Computed values

When Zn3CuNi5 in P-62m, hexagonal is calculated with r²SCAN, the per-atom electron population of the occupied Ni(3d) states is 9.0, the E_F-referenced center of mass of the occupied Ni 3d partial DOS is -1.70 eV, the per-atom electron population of the occupied Cu(3d) states is 9.8, the E_F-referenced center of mass of the occupied Cu 3d partial DOS is -3.13 eV, the per-atom electron population of the occupied Zn(3d) states is 10 and the E_F-referenced center of mass of the occupied Zn 3d partial DOS is -7.41 eV.
We ran r²SCAN on PtZnF5 in C2/c, monoclinic and found that its per-atom electron population of the occupied Zn(3d) states is 9.9, its DOS-weighted average of E − E_VBM over occupied Zn 3d states is -5.01 eV, its per-atom electron population of the occupied Pt(5d) states is 7.8, its DOS-weighted average of E − E_VBM over occupied Pt 5d states is -2.63 eV, its per-atom electron population of the occupied F(2p) states is 5.6 and its DOS-weighted average of E − E_VBM over occupied F 2p states is -4.72 eV.
When SrMg5Sn3 in Cmcm is calculated with r²SCAN, the per-atom electron population of the occupied Sn(5s) states is 1.7, the E_F-referenced center of mass of the occupied Sn 5s partial DOS is -7.56 eV, the per-atom electron population of the occupied Sn(5p) states is 4.5 and the E_F-referenced center of mass of the occupied Sn 5p partial DOS is -2.23 eV.
When Pt2Pd5Fe4 in C2/m, monoclinic is calculated with r²SCAN, the per-atom electron population of the occupied Fe(3d) states is 6.5, the E_F-referenced center of mass of the occupied Fe 3d partial DOS is -3.59 eV, the per-atom electron population of the occupied Pd(4d) states is 9.3, the E_F-referenced center of mass of the occupied Pd 4d partial DOS is -3.17 eV, the per-atom electron population of the occupied Pt(5d) states is 9.0 and the E_F-referenced center of mass of the occupied Pt 5d partial DOS is -3.54 eV.